DFT results

formula, space group, functional, result
Ta3ErO9, "P21/m, monoclinic", r2SCAN, density ρ 9.44 g cm⁻³; energy relative to competing phases 1 meV per atom
Mg7Cd16Zn8VSe32, P1, r²SCAN+rVV10, density ρ 5.03 g cm⁻³; energy relative to competing phases 30 meV per atom; E_coh per atom 3.07 eV/atom
Sn3Tl3Gd2, "Pmmm, orthorhombic", r2SCAN, density ρ 10.04 g cm⁻³; energy relative to competing phases 51 meV per atom; E_coh per atom 3.39 eV/atom; N(EF) 0.51 per eV per atom
CeSrN2, "R-3m, rhombohedral", r2SCAN, density ρ 6.19 g cm⁻³; energy relative to competing phases -115 meV per atom; E_coh per atom 5.24 eV/atom